Computed values

At the RPBE//rev-vdW-DF2 level, the reaction cyclo[C(CH2CH3)(SiI2)CHCHCHCH]* → (EtCp)* + SiI2* on Si-terminated IrSi(011) (axes b < a < c) (remark: a lower path, on which other bonds change too, may exist) shows an E_a from the adsorbed reactant of 0.85 eV.
At the RPBE//rev-vdW-DF2 level, the surface reaction Al(CH3)2Cl_ads → Al(CH3)2_ads + Cl_ads on single-crystal Rh(211) (remark: it probably has a faster way to split) shows an E_a from the adsorbed reactant of 0.05 eV and a TS energy vs. gas-phase reactant of -1.33 eV.
According to optB88-vdW//rev-vdW-DF2, the reaction Ir(CH3)(CO)3* → Ir(CO)3* + CH3* on Al/Ir-terminated IrAl(110) (remark: the same calculation in rev-vdW-DF2 missed its lab check) has an E_a from the adsorbed reactant of 1.04 eV.
According to RPBE//rev-vdW-DF2, formation of cyclo[C(CHC)CHCHCHCHCH]* and H* from cyclo[C(CHCH)CHCHCHCHCH]* on the Ru(10-11) facet has an E_a from the adsorbed reactant of 0.47 eV.
According to r2SCAN+rVV10//rev-vdW-DF2, SiH3I* → SiH2I* + H* on the Si-terminated NbSi2(10-12) surface (remark: the same calculation in rev-vdW-DF2 missed its lab check; it probably has a faster way to split; the saddle is mainly another motion than the bond's breaking) has an E_a from the adsorbed reactant of 0.14 eV and a TS energy vs. gas-phase reactant of -0.39 eV.
At the r2SCAN+rVV10//rev-vdW-DF2 level, the reaction cyclo[CH2CH2CHCHCH2CHCHCH]* → cyclo[CH2CHCHCHCH2CHCHCH]* + H* on Al-terminated θ-CuAl2(001) (remark: the same calculation in rev-vdW-DF2 missed its lab check) shows an E_a from the adsorbed reactant of 1.37 eV.
At the RPBE//rev-vdW-DF2 level, the surface reaction CHCHCHCCHO_ads → CCHCHCCHO_ads + H_ads on single-crystal Ir(111) shows an E_a from the adsorbed reactant of 0.53 eV.
According to r2SCAN+rVV10//rev-vdW-DF2, the surface reaction CH3C(O)O_ads → CH3CO_ads + O_ads on single-crystal Cu(111) (remark: the same calculation in rev-vdW-DF2 missed its lab check) has an E_a from the adsorbed reactant of 1.77 eV.